Formula & Case & Functional & Remark & Harmonic wavenumber [cm-1] \\
\hline
amorphous SiO2 surface with 4.1 OH groups per nm² & band of the O-H stretch of hydrogen-bonded OH bonded to Si (the 2nd highest in wavenumber of 3 such; one mode per cell) at the reacting site after the step O-H* + SiMe3(NC4H8) → O-SiMe2(NC4H8)* + CH4, 1.5 nm² cell & rev-vdW-DF2 & such values missed their lab check in r2SCAN+rVV10; one small patch, and a learned potential made the glass; the product may have lower forms & 3177 \\